Simulation summary

[r2SCAN] Cr2 Mn1 Te6 V1(0001) surface in R3̄: WF = 4.59 eV
[r2SCAN] In1 Nb2 Sn1 V4(0 0 1) surface in Pmmn: WF = 4.52 eV
[PBEsol] Re1 Tc3(2 1 0) surface in Pm3̄n: WF = 4.70 eV
[r2SCAN] C1 Cr2 V1(0 2 1) surface in Cmcm, NSP calculation: WF = 4.64 eV